Simulation summary

compound; space group; system; method; result
Au₂CuTe₄(001); #12; 12.1 Å film; GGA-PBEsol; "mean nearest-neighbor separation 2.722 angstrom; slab thickness between the outermost nuclei 9.514 angstrom; minimum atomic pair distance r_min 2.650 angstrom"
Cu₅Co₂(101); #139; 10.0 Å film; r²SCAN; "mean nearest-neighbor separation 2.440 angstrom; slab thickness between the outermost nuclei 9.475 angstrom; minimum atomic pair distance r_min 2.326 angstrom"
NbRu3; P63/mmc; (0001) surface, 8.7 Å film; r²SCAN; "mean nearest-neighbor separation 2.568 angstrom; slab thickness between the outermost nuclei 6.449 angstrom; minimum atomic pair distance r_min 2.557 angstrom"
AlNi₄; -; (001)-oriented slab, about 7 Å thick, with In for the outermost Al; GGA-PBEsol; "mean nearest-neighbor separation 2.412 angstrom; height difference Δz between the highest and lowest atoms 6.118 angstrom; substituent–host nearest-neighbor distance in the film 2.588 angstrom"
Mo₃TaTi₂; -; (110)-oriented slab, about 9 Å thick, with W for the outermost Ti; GGA-PBEsol; "mean nearest-neighbor separation 2.637 angstrom; height difference Δz between the highest and lowest atoms 6.683 angstrom; substituent–host nearest-neighbor distance in the film 2.583 angstrom"
Au₅Ti₃(110); #123; 4.8 Å film; r²SCAN; "mean nearest-neighbor separation 2.725 angstrom; slab thickness between the outermost nuclei 2.908 angstrom; minimum atomic pair distance r_min 2.698 angstrom"
α-quartz GeO₂(101̄1); -; 13.8 Å film; HSE; "mean nearest-neighbor separation 1.708 angstrom; slab thickness between the outermost nuclei 12.50 angstrom; minimum atomic pair distance r_min 1.630 angstrom"
Ca2PbI6; P-31m; sheet, 3 layers; HSE06+D3; "mean nearest-neighbor separation 3.156 angstrom; height difference Δz between the highest and lowest atoms 17.58 angstrom; mean layer spacing 7.018 angstrom"
NiAs-type NiPo(101̄0); -; 10.8 Å film; r²SCAN; "mean nearest-neighbor separation 2.665 angstrom; slab thickness between the outermost nuclei 9.517 angstrom; minimum atomic pair distance r_min 2.577 angstrom"
ordered MoS₀.₅Se₀.₅Te; #8; atomically thin sheet, 3 layers; HSE06+D3; "mean nearest-neighbor separation 2.506 angstrom; height difference Δz between the highest and lowest atoms 17.56 angstrom; mean layer spacing 6.885 angstrom"
MoNb₂HfC₄(010); #12; 6.3 Å film; r²SCAN; "mean nearest-neighbor separation 2.085 angstrom; slab thickness between the outermost nuclei 4.739 angstrom; minimum atomic pair distance r_min 2.015 angstrom"
LaRhGa; P4/nmm; (100) surface, 6.4 Å film; r²SCAN; "mean nearest-neighbor separation 2.656 angstrom; slab thickness between the outermost nuclei 4.667 angstrom; minimum atomic pair distance r_min 2.515 angstrom"
ordered Mg₂IrGe₀.₅Si₀.₅(112̄0); #187; 10.5 Å film; r²SCAN; "mean nearest-neighbor separation 2.582 angstrom; slab thickness between the outermost nuclei 8.735 angstrom; minimum atomic pair distance r_min 2.276 angstrom"
IrRh3; Pmmm; (110) surface, 10.9 Å film; r²SCAN; "mean nearest-neighbor separation 2.651 angstrom; slab thickness between the outermost nuclei 8.750 angstrom; minimum atomic pair distance r_min 2.619 angstrom"
Nb3In; P4/mmm; (110) surface, 9.6 Å film; r²SCAN; "mean nearest-neighbor separation 2.774 angstrom; slab thickness between the outermost nuclei 7.997 angstrom; minimum atomic pair distance r_min 2.701 angstrom"
PdCuAl2; Fm-3m; (110) surface, 8.5 Å film; r²SCAN; "mean nearest-neighbor separation 2.563 angstrom; slab thickness between the outermost nuclei 6.469 angstrom; minimum atomic pair distance r_min 2.526 angstrom"
ordered Mg₀.₂₅Cd₀.₂₅Zn₀.₅Se(010); #8; 6.2 Å film; HSE; "mean nearest-neighbor separation 2.462 angstrom; slab thickness between the outermost nuclei 4.527 angstrom; minimum atomic pair distance r_min 2.388 angstrom"
InAgAuY(110); #216; 4.9 Å film; r²SCAN; "mean nearest-neighbor separation 2.890 angstrom; slab thickness between the outermost nuclei 3.245 angstrom; minimum atomic pair distance r_min 2.832 angstrom"
Si2Te; Cmcm; sheet, 3 layers; r2SCAN+rVV10; "mean nearest-neighbor separation 2.417 angstrom; height difference Δz between the highest and lowest atoms 27.57 angstrom; mean layer spacing 10.17 angstrom"
Al₂GaCu₅(100); #139; 10.5 Å film; r²SCAN; "mean nearest-neighbor separation 2.497 angstrom; slab thickness between the outermost nuclei 8.616 angstrom; minimum atomic pair distance r_min 2.478 angstrom"
Hf3N4; R-3m; (10-11) surface, 14.6 Å film; HSE; "mean nearest-neighbor separation 2.059 angstrom; slab thickness between the outermost nuclei 14.08 angstrom; minimum atomic pair distance r_min 1.990 angstrom"
Co3Cu4; Imm2; (010) surface, 8.9 Å film; r²SCAN; "mean nearest-neighbor separation 2.452 angstrom; slab thickness between the outermost nuclei 7.292 angstrom; minimum atomic pair distance r_min 2.404 angstrom"
AgCoLa₂(010); #11; 11.1 Å film; r²SCAN; "mean nearest-neighbor separation 2.586 angstrom; slab thickness between the outermost nuclei 9.825 angstrom; minimum atomic pair distance r_min 2.140 angstrom"
IrZrHf₂N(110); #63; 6.2 Å film; r²SCAN; "mean nearest-neighbor separation 2.271 angstrom; slab thickness between the outermost nuclei 5.093 angstrom; minimum atomic pair distance r_min 2.098 angstrom"